Simulation summary

Compound & Space group & Case & Functional & Remark & Result & experiment \\
\hline
orthorhombic Fe3Pd3Mn2 & Pmmm & - & r2SCAN meta-GGA & not the ground state & density of states within about 0.2 eV of the Fermi energy 0.561 states/eV per atom; spin polarization near the Fermi level -55.13 %; maximum local spin moment 3.971 μB & - \\
Pt3Tl2SeS & R3m & - & r2SCAN meta-GGA & doubtful: it relaxed to a cell whose proportions differ from the given one's by over 8% & density of states within about 0.2 eV of the Fermi energy 0.540 states/eV per atom; isotropic shear modulus μ (Hill approximation) 9.14 GPa; isotropic Young's modulus in the Voigt–Reuss–Hill (VRH) scheme 25.05 GPa; elastic stiffness coefficient c11 90.43 GPa; elastic stiffness coefficient c12 81.13 GPa; elastic stiffness coefficient c13 24.18 GPa & - \\
rhombohedral NiMoCl6 & R-3 & - & PBEsol+SOC & - & density of states within about 0.2 eV of the Fermi energy 0.482 states/eV per atom; maximum local spin moment 1.293 μB; largest absolute orbital contribution to an atom's magnetic moment 0.113 μB & - \\
Ni2CuSn & Ama2 & at 4 GPa & r2SCAN meta-GGA & - & density of states within about 0.2 eV of the Fermi energy 0.547 states/eV per atom & - \\
hexagonal Co4Cu3Pd & P-6m2 & - & DFT (PBEsol) & - & density of states within about 0.2 eV of the Fermi energy 1.107 states/eV per atom; spin polarization near the Fermi level -71.92 %; maximum local spin moment 1.695 μB & - \\
Sc5SeTe4 & R-3m & - & HSE06 hybrid DFT & - & density of states within about 0.2 eV of the Fermi energy 0.573 states/eV per atom & - \\
tetragonal CaMnAsH & P4/nmm & P = 5 GPa & r2SCAN meta-GGA & - & density of states within about 0.2 eV of the Fermi energy 0.375 states/eV per atom; spin polarization near the Fermi level -15.68 %; maximum local spin moment 2.193 μB & - \\
tetragonal plutonium monoantimonide (PuSb) & P4/mmm & - & PBEsol+SOC & - & density of states within about 0.2 eV of the Fermi energy 2.468 states/eV per atom; maximum local spin moment 5.073 μB; largest absolute orbital contribution to an atom's magnetic moment 2.136 μB; relative energy vs. the Pm-3m polymorph -0.35 meV atom⁻¹ & PuSb (NaCl type, Fm-3m): ordered moment = 0.75 μB (for Pu, ferromagnetic phase) \\
rhombohedral Ti3Te4 & R-3m & constrained to the Sn3Te4 lattice & rev-vdW-DF2 & - & density of states within about 0.2 eV of the Fermi energy 1.406 states/eV per atom; spin polarization near the Fermi level 76.79 %; maximum local spin moment 1.304 μB & - \\
tetragonal Sr2CuPd3P4 & P-4m2 & (001) in-plane biaxial strain of -1.5% & MS1 & doubtful & density of states within about 0.2 eV of the Fermi energy 0.328 states/eV per atom & - \\
orthorhombic AgZn5 & Cmmm & -0.75% [010] uniaxial strain & rev-vdW-DF2 & - & density of states within about 0.2 eV of the Fermi energy 0.301 states/eV per atom & - \\
XA-type Fe2CoSi & - & (001) in-plane biaxial strain of +2% & GAM & - & density of states within about 0.2 eV of the Fermi energy 0.704 states/eV per atom; ⟨vF⟩ 3.587 10⁵ m/s; spin polarization near the Fermi level -41.12 %; maximum local spin moment 2.813 μB; E(ε) − E(0) 6.458 meV atom⁻¹; average of the two in-plane principal stresses (tension taken as positive) 5.163 GPa & - \\
Fe3Au2 & P4/mmm & on the lattice of Fe3Ni2 & DFT-LDA & - & density of states within about 0.2 eV of the Fermi energy 1.069 states/eV per atom; spin polarization near the Fermi level -27.18 %; maximum local spin moment 2.330 μB & - \\
tetragonal manganese distannide (MnSn2) & I4/mcm & (110) in-plane biaxial strain of -1.2% & mBEEF & - & density of states within about 0.2 eV of the Fermi energy 0.715 states/eV per atom; spin polarization near the Fermi level -41.24 %; maximum local spin moment 3.625 μB & unstrained MnSn2 (tetragonal, I4/mcm): ordered moment = 2.3 μB (for Mn, neutron diffraction) \\
CaFeSi2 & Cmcm & at 10 GPa & BEEF-vdW & - & density of states within about 0.2 eV of the Fermi energy 0.718 states/eV per atom; maximum local spin moment 0.121 μB & - \\
hexagonal Zr2GeC & P63/mmc & constrained to the Zr2PbC lattice & BEEF-vdW & - & density of states within about 0.2 eV of the Fermi energy 0.481 states/eV per atom & - \\
tetragonal Cs2NaNbOH5 & I4mm & - & DFT-LDA & doubtful: the average over energy may be far from the value at the Fermi level itself, and can even change the other way & density of states within about 0.2 eV of the Fermi energy 0.493 states/eV per atom & - \\
HfNi2Ru4Zn & Amm2 & - & AM05 & - & density of states within about 0.2 eV of the Fermi energy 0.939 states/eV per atom & - \\
hexagonal Ti4NiGaN2 & P-6m2 & [1-100] axis strained by -1.5%, remaining dimensions unchanged & DFT (PBEsol) & - & density of states within about 0.2 eV of the Fermi energy 0.694 states/eV per atom; E(ε) − E(0) 2.943 meV atom⁻¹; uniaxial tensile stress (negative in compression) -4.929 GPa & - \\
Ti2Ni4CdGa & P4/mmm & - & MS1 & - & density of states within about 0.2 eV of the Fermi energy 0.929 states/eV per atom & - \\
tetragonal Hf5As4 & I4/m & - & HSE12s & - & density of states within about 0.2 eV of the Fermi energy 0.458 states/eV per atom & - \\
trigonal Ir2AgCuAl6 & P3m1 & - & DFT-LDA & - & density of states within about 0.2 eV of the Fermi energy 0.248 states/eV per atom & - \\
hexagonal Y3Sc3RhPbSi & P-6 & -3.6% biaxial strain parallel to (0001), zero out-of-plane strain & AM05 & doubtful: the average over energy may be far from the value at the Fermi level itself, and can even change the other way & density of states within about 0.2 eV of the Fermi energy 1.031 states/eV per atom & - \\
trigonal Zr2N2Te & P-3m1 & - & BLYP & - & density of states within about 0.2 eV of the Fermi energy 0.133 states/eV per atom & - \\
cubic WRh3 & Pm-3m & - & GAM & - & density of states within about 0.2 eV of the Fermi energy 0.752 states/eV per atom; ⟨vF⟩ 3.475 10⁵ m/s & - \\
rutile ruthenium(IV) oxide & - & - & LAK & - & density of states within about 0.2 eV of the Fermi energy 0.491 states/eV per atom & - \\
monoclinic SnReSe4 & C2/m & - & DFT-LDA & - & density of states within about 0.2 eV of the Fermi energy 0.830 states/eV per atom; spin polarization near the Fermi level 21.50 %; maximum local spin moment 0.574 μB & - \\
hexagonal ZrPo & P63/mmc & [1-100] axis strained by +1.5%, remaining dimensions unchanged & r2SCAN+SOC & - & density of states within about 0.2 eV of the Fermi energy 0.344 states/eV per atom & - \\
tetragonal Ir3NiCu2 & P4mm & - & DFT-LDA & - & density of states within about 0.2 eV of the Fermi energy 0.989 states/eV per atom & - \\
trigonal Zr2PdLi3Al2 & P3m1 & constrained to the Zr2PdCu3Al2 lattice & DFT-LDA & - & density of states within about 0.2 eV of the Fermi energy 0.683 states/eV per atom & - \\
cubic PtCuGaZn & F-43m & constrained to the PtCuGaAl lattice & mBEEF & - & density of states within about 0.2 eV of the Fermi energy 0.265 states/eV per atom; ⟨vF⟩ 11.81 10⁵ m/s & - \\
tetragonal Hf5Cd4Al & P4/mmm & (001) in-plane biaxial strain of +1.5% & vdW-DF2 & - & density of states within about 0.2 eV of the Fermi energy 0.925 states/eV per atom & - \\